{"formula": "bare cubic TaN(100), distorted", "case": "inhibitor layer of butylphosphonic acid (bound by BuPO3H2 → PC4H10O3* + ½ H2), lateral cell area: 1.54 nm²", "xc": "rev-vdW-DF2//r2SCAN+rVV10", "remark": "r2SCAN+rVV10 missed its lab check on layers' densities and losses; its electronic state is in doubt; r2SCAN+rVV10's magnetism here may be an artefact", "saturation coverage θ_sat (filled until no sites remain or further molecules gain over 1.9 eV less than the first) [molecules per nm²]": 5.2}
{"formula": "α-cristobalite SiO₂(101) with a surface OCH₃ density of 4.9 nm⁻²", "case": "Mo(CO)6 adsorbed, lateral cell area: 1.63 nm²", "xc": "transition-state theory on ωB97M-V//r2SCAN+rVV10", "remark": "not checked against measurements; a lower, reacted state exists", "150 °C rate constant for desorption as the intact molecule, as log10(k/s⁻¹)": 11.7, "250 °C rate constant for desorption as the intact molecule, as log10(k/s⁻¹)": 12.7}
{"formula": "hydroxylated monoclinic ZrO2(-111), with 4.5 bridging OH per nm²", "case": "H2O adsorbed on a full inhibitor layer of ethanol (bound by EtOH + OH* → C2H5O* + H2O; 4.5 per nm²), 1.33 nm² cell", "xc": "r2SCAN+rVV10", "remark": "this method missed its lab check on layers' densities and losses", "molecular E_ads, negative for exothermic adsorption [eV]": -1.28}
{"formula": "bare Ru(0001)", "case": "H2 adsorbed on a full inhibitor layer of 1-hexyne (bound by BuCCH → C6H9* + ½ H2; 6.3 per nm²), 1.57 nm² cell", "xc": "transition-state theory on rev-vdW-DF2//r2SCAN+rVV10", "remark": "r2SCAN+rVV10 missed its lab check on layers' densities and losses", "150 °C rate constant for desorption as the intact molecule, as log10(k/s⁻¹)": 12.1, "250 °C rate constant for desorption as the intact molecule, as log10(k/s⁻¹)": 12.0, "350 °C rate constant for desorption as the intact molecule, as log10(k/s⁻¹)": 11.9, "450 °C rate constant for desorption as the intact molecule, as log10(k/s⁻¹)": 11.9}
{"formula": "bare C54-TiSi2(001)", "case": "reaction C4H9S* → C4H9* + S* at a full inhibitor layer of butanethiol (bound by BuSH → C4H9S* + H*; 5.1 per nm²), 1.57 nm² cell", "xc": "transition-state theory on r2SCAN+rVV10", "remark": "this method missed its lab check on layers' densities and losses; the slab has a lower form; with estimated vibrations", "activation energy of the forward reaction from the local Arrhenius slope at 250 °C [eV]": 0.92, "forward log10 A (A in s⁻¹, 250 °C)": 13.7, "log10 of the forward rate constant in s⁻¹ at 250 °C": 4.8, "base-10 logarithm of the per-site forward rate in s⁻¹ at 250 °C, assuming no reverse reaction": 4.8}
{"formula": "amorphous Si₃N₄ bearing 4.3 fluorine atoms and 4.3 NH groups per square nanometer", "case": "reaction N-H* + Mo(PhEt)2 → N-Mo(PhEt)(PhEt·H)* (Mo(PhEt)2 = bis(ethylbenzene)molybdenum), lateral cell area: 1.16 nm²", "xc": "r2SCAN+rVV10", "remark": "not checked against measurements; a structure isn't fully relaxed; its edge-sharing tetrahedra may be unusually reactive; one patch of a glass that a learned potential made; the slab has a lower form", "adsorbed-product state energy with respect to the isolated reactants [eV]": 0.17}
{"formula": "TiN(111) covered by a full O layer sitting where the next N layer would be, one-third H-terminated, with the O-MoOCl₃* formed by O-H* + MoOCl₄ → O-MoOCl₃* + HCl", "case": "reaction MoOCl3* + H2 → MoHCl3(OH)*, 10 Pa gas pressure, 0.93 nm² cell", "xc": "transition-state theory on optB88-vdW//r2SCAN+rVV10", "remark": "not checked against measurements; other bonds change too; the precursor's own reaction is doubtful; the product can fall back, so it assumes a further step that takes 1 s; with estimated vibrations", "log10 of the site-normalized net reaction rate in s⁻¹ at 150 °C, with competing channels neglected": -15.6, "log10 of the site-normalized net reaction rate in s⁻¹ at 250 °C, with competing channels neglected": -14.7, "log10 of the site-normalized net reaction rate in s⁻¹ at 350 °C, with competing channels neglected": -14.2, "log10 of the site-normalized net reaction rate in s⁻¹ at 450 °C, with competing channels neglected": -13.8}
{"formula": "amorphous MoO3 with 4.1 OH per nm² (a model of molybdenum's native oxide)", "case": "reaction O-H* + Ru(EtCp)(NC4H4) → O-Ru(EtCp)* + pyrrole (Ru(EtCp)(NC4H4) = (ethylcyclopentadienyl)(pyrrolyl)ruthenium), 1.46 nm² cell, gas at 10 Pa", "xc": "transition-state theory on rev-vdW-DF2//r2SCAN+rVV10", "remark": "this method missed its lab check on sticking probabilities; an upper limit; from a constrained structure, not a true saddle; one patch of a glass that a learned potential made; with estimated vibrations", "Arrhenius parameter Ea for the rate constant from the adsorbed state at 250 °C [eV]": 0.50, "log10 of the surface reaction rate constant relative to the adsorbed state, k in s⁻¹, T = 250 °C": 7.9, "log10 of the probability of reaction per gas-surface collision at 250 °C": 0.0}
{"formula": "amorphous HfO₂ with 6.7 OH per 100 Å² of surface", "case": "reaction O-H* + HfCp(OMe)3 → O-Hf(OMe)3* + CpH (HfCp(OMe)3 = (cyclopentadienyl)trimethoxohafnium) at a full inhibitor layer of (dimethylamino)trimethylsilane (bound by SiMe3(NMe2) + H* → SiC3H9* + C2H7N; 2.5 per nm²), 10 Pa gas pressure, 1.19 nm² cell", "xc": "transition-state theory on rev-vdW-DF2//r2SCAN+rVV10", "remark": "not checked against measurements; one patch of a glass that a learned potential made; with estimated vibrations", "log10 of the surface reaction rate constant relative to the adsorbed state, k in s⁻¹, T = 250 °C": -14.0}
{"formula": "clean Cu(111)", "case": "reaction Ru(PhEt)(Et-chd) → Ru(PhEt)* + Et-chd* (Ru(PhEt)(Et-chd) = (1-ethyl-1,4-cyclohexadiene)(ethylbenzene)ruthenium), lateral cell area: 1.48 nm²", "xc": "optB88-vdW//r2SCAN+rVV10", "remark": "r2SCAN+rVV10 missed its lab check on barriers; a higher saddle may lie on the way; its electronic state is in doubt; the path was followed in a higher electronic state; the saddle covers only part of the step; the saddle may be that of another motion", "activation barrier relative to the adsorbed state [eV]": 0.93, "transition-state level, with the zero of energy at the separated reactants [eV]": -0.18}
{"formula": "bare CoSi2(111), ending in a Si-Co-Si trilayer", "case": "reaction MoCl5 → MoCl4* + Cl* at a full inhibitor layer of (dimethylamino)trimethylsilane (bound by SiMe3(NMe2) → SiC5H14N* + H*; 2.7 per nm²), 1.10 nm² cell, gas at 10 Pa", "xc": "transition-state theory on r2SCAN+rVV10", "remark": "not checked against measurements; from a constrained structure, not a true saddle; includes a rearrangement of the surface; other bonds change too; the adsorbed precursor is ionized, so this holds only at about one per cell; the inhibitors move aside, over an unknown barrier; the product can fall back, so it assumes a further step that takes 1 s; the top may be a constrained point on the way into the layer; with estimated vibrations", "log10 of the site-normalized net reaction rate in s⁻¹ at 250 °C, with competing channels neglected": 4.1, "log10 of the site-normalized net reaction rate in s⁻¹ at 400 °C, with competing channels neglected": 3.7, "log10 of the site-normalized net reaction rate in s⁻¹ at 550 °C, with competing channels neglected": 0.7}
{"formula": "OH/H-terminated Si(100)-(2×1) (one of each per dimer, all OH on the same side of the dimer row)", "case": "reaction O-H* + Ru(tmm)(CO)3 → O-Ru(CO)3(tmm·H)* (Ru(tmm)(CO)3 = tricarbonyl(trimethylenemethane)ruthenium) at a full inhibitor layer of (dimethylamino)trimethylsilane (bound by SiMe3(NMe2) + H* → SiC3H9* + C2H7N; 3.4 per nm²), less one molecule per cell,, 10 Pa gas pressure, 1.18 nm² cell", "xc": "transition-state theory on HSE06-D3(BJ)//r2SCAN+rVV10", "remark": "not checked against measurements; with estimated vibrations", "log10 of the surface reaction rate constant relative to the adsorbed state, k in s⁻¹, T = 250 °C": -3.8}
{"formula": "Co(0001) with 1 ML of H in fcc hollow sites", "case": "reaction Ru(tmm)(CO)3 → Ru(tmm)(CO)2* + CO* (Ru(tmm)(CO)3 = tricarbonyl(trimethylenemethane)ruthenium), 10 Pa gas pressure, 0.84 nm² cell", "xc": "transition-state theory on rev-vdW-DF2//r2SCAN+rVV10", "remark": "this method missed its lab check on sticking probabilities; a by-product's leaving isn't counted; a lower path may exist; another reaction may be faster; the product can fall back, so it assumes a further step that takes 1 s", "log10 of the site-normalized net reaction rate in s⁻¹ at 150 °C, with competing channels neglected": -23.3, "log10 of the site-normalized net reaction rate in s⁻¹ at 250 °C, with competing channels neglected": -19.2, "log10 of the site-normalized net reaction rate in s⁻¹ at 350 °C, with competing channels neglected": -17.0, "log10 of the site-normalized net reaction rate in s⁻¹ at 450 °C, with competing channels neglected": -16.0}
{"formula": "wurtzite CoO(0001) with 5.7 bridging OH per nm² (a model of cobalt's native oxide)", "case": "reaction O-[C3H9Si]* + Ru(EtCp)2 → O-Ru(EtCp)* + [C3H9Si]EtCp (Ru(EtCp)2 = bis(ethylcyclopentadienyl)ruthenium) at a full inhibitor layer of (dimethylamino)trimethylsilane (bound by SiMe3(NMe2) + H* → SiC3H9* + C2H7N; 2.8 per nm²), less one molecule per cell,, 1.40 nm² cell", "xc": "r2SCAN+rVV10", "remark": "not checked against measurements", "adsorbed-product state energy with respect to the isolated reactants [eV]": 2.41, "ΔE_rxn (separated reactants → separated products) [eV]": 3.06}
{"formula": "bare NiSi(010) surface, indexed in Pnma with b as the shortest axis", "case": "reaction Ru(EtCp)2 → Ru(EtCp)* + EtCp* (Ru(EtCp)2 = bis(ethylcyclopentadienyl)ruthenium), 10 Pa gas pressure, 1.13 nm² cell", "xc": "transition-state theory on optB88-vdW//r2SCAN+rVV10", "remark": "r2SCAN+rVV10 missed its lab check on sticking probabilities; a higher saddle may lie on the way; crowded by its periodic images; the adsorbed molecule has a nearly broken bond; the slab has a lower form", "Arrhenius parameter Ea for the rate constant from the adsorbed state at 250 °C [eV]": 0.38, "log10 of the surface reaction rate constant relative to the adsorbed state, k in s⁻¹, T = 250 °C": 9.7}
{"formula": "clean W(110)", "case": "reaction [C4H9S]* + HfCl4 → Cl* + [C4H9S]HfCl3* at a full inhibitor layer of butanethiol (bound by BuSH → C4H9S* + ½ H2; 6.1 per nm²), less one molecule per cell,, lateral cell area: 1.48 nm²", "xc": "rev-vdW-DF2//r2SCAN+rVV10", "remark": "not checked against measurements; the reference layer relaxed to a lower form; the top may be a constrained point on the way into the layer", "transition-state level, with the zero of energy at the separated reactants [eV]": 0.39}
{"formula": "bare WC(0001) with W termination", "case": "reaction Hf(NEtMe)4 → C12H31HfN4* + H* (by C-H scission; Hf(NEtMe)4 = tetrakis(ethylmethylamido)hafnium), lateral cell area: 0.88 nm²", "xc": "rev-vdW-DF2//r2SCAN+rVV10", "remark": "r2SCAN+rVV10 missed its lab check on barriers; crowded by its periodic images", "transition-state level, with the zero of energy at the separated reactants [eV]": -3.16}
{"formula": "bare Mo(110)", "case": "bis(acetylacetonato)dicarbonylruthenium adsorbed, 1.54 nm² cell", "xc": "r2SCAN+rVV10", "remark": "the adsorbed molecule has a nearly broken bond", "d_min(C_molecule–Mo_surface) [angstrom]": 2.09, "d_min(Ru_molecule–Mo_surface) [angstrom]": 2.60, "d_min(O_molecule–Mo_surface) [angstrom]": 2.11, "largest Ru-O bond stretch on adsorption [%]": 51, "Q_Bader(adsorbate) [e]": -3.56}
{"formula": "amorphous WO3 with 4.1 OH per nm² (a model of tungsten's native oxide), carrying the product of O-H* + Ru(cymene)(chd) → O-Ru(chd)(cymene·H)*", "case": "H2 adsorbed, 10 Pa gas pressure, 1.46 nm² cell", "xc": "transition-state theory on HSE06-D3(BJ)//r2SCAN+rVV10", "remark": "not checked against measurements; one patch of a glass that a learned potential made", "log₁₀ of the equilibrium fractional surface coverage of the undissociated molecule at 250 °C, reactions excluded": -6.9}
{"formula": "Cu2O(100) with 5.6 bridging OH per nm² (a model of copper's native oxide), carrying the product of O-H* + Mo(NtBu)2(NMe2)2 → O-Mo(NtBu)2(NMe2)* + HNMe2", "case": "reaction Mo(NtBu)2(NMe2)* + H2 → MoH(NtBu)(NHtBu)(NMe2)*, 1.43 nm² cell", "xc": "HSE06-D3(BJ)//r2SCAN+rVV10", "remark": "not checked against measurements; a higher saddle may lie on the way", "activation barrier relative to the adsorbed state [eV]": 1.01, "transition-state level, with the zero of energy at the separated reactants [eV]": 0.89}
{"formula": "Si0.5Ge0.5(100)-(2×1), with one H on each dimer atom", "case": "(tert-butyl)phosphine adsorbed, 1.22 nm² cell", "xc": "HSE06-D3(BJ)//r2SCAN+rVV10", "remark": "not checked against measurements; one random arrangement of the alloy", "molecular E_ads, negative for exothermic adsorption [eV]": -0.49}
{"formula": "non-crystalline RuO₂ skin on Ru(0001) carrying 3.8 OH groups per nm² (native oxide of ruthenium, modelled)", "case": "reaction O-H* + Ru(EtCp)2 → O-Ru(EtCp)* + EtCpH (Ru(EtCp)2 = bis(ethylcyclopentadienyl)ruthenium) at a full inhibitor layer of bis(dimethylamino)dimethylsilane (bound by SiMe2(NMe2)2 + H* → SiC4H12N* + C2H7N; 1.9 per nm²), less one molecule per cell,, lateral cell area: 1.57 nm²", "xc": "r2SCAN+rVV10", "remark": "not checked against measurements; one patch of a glass that a learned potential made", "transition-state level, with the zero of energy at the separated reactants [eV]": 0.63, "transition-state destabilization by the inhibitor (positive if raised), inhibited minus uninhibited surface at their respective best sites [eV]": 0.35, "adsorbed-product state energy with respect to the isolated reactants [eV]": 0.33, "ΔE_rxn (separated reactants → separated products) [eV]": 0.43}
{"formula": "amorphous TiO2 with 4.1 OH per nm², carrying the product of O-H* + MoCp2H2 → O-MoH(C5H5)2* + H2", "case": "reaction MoH(C5H5)2* + H2 → MoH2(C5H5)* + CpH, 1.46 nm² cell", "xc": "optB88-vdW//r2SCAN+rVV10", "remark": "not checked against measurements; a lower path may exist; one patch of a glass that a learned potential made; the adsorbed and transition states count from slightly different forms of the surface; the reference surface relaxed to a lower form; the surface rearranged as it relaxed", "activation barrier relative to the adsorbed state [eV]": 1.67}
{"formula": "(0001)-oriented hexagonal La₂O₃ with a hydroxyl-terminated surface carrying 10.0 OH sites per nm²", "case": "(cyclopentadienyl)tris(dimethylamido)hafnium adsorbed, 10 Pa gas pressure, 1.20 nm² cell", "xc": "transition-state theory on ωB97M-V//r2SCAN+rVV10", "remark": "not checked against measurements; includes a rearrangement of the surface; the slab has a lower form; the surface has many forms, and lower ones may exist", "log₁₀ of the equilibrium fractional surface coverage of the undissociated molecule at 250 °C, reactions excluded": -6.1}